Calculated properties

HSE06 on r2SCAN geometries gives an O atom (bonded to 4 In; to 3 In without the defect; 2.40 Å from the defect) at an O vacancy holding one H (charge +1; as H on metal; the missing O was bonded to 2 In and 1 Zn; nearest metals In at 1.9 Å, In at 2.0 Å, In at 3.2 Å, Zn at 3.4 Å and In at 3.4 Å) in amorphous InGaZnO4 of low density (5.53 g/cm³) (remark: such values missed their lab check; a learned potential made the glass; includes a lasting rearrangement of the glass) a quadrupole coupling C_Q of ¹⁷O of -2.59 MHz.
HSE06-D3(BJ)//r2SCAN+rVV10 predicts that the reaction O-H* + SiH(NMe2)3 → O-SiH(NMe2)2* + HNMe2 (SiH(NMe2)3 = tris(dimethylamino)silane) on methylated amorphous SiO2 with 2.8 Si-CH3/nm² and 1.4 OH/nm² (model of SiOCH) (1.45 nm² surface unit cell) (remark: not checked against measurements; one patch of a glass that a learned potential made; the gaseous product is hardly bound there; the slab may have a lower form) has a reaction energy (from the separated reactants to the adsorbed products) of -0.67 eV.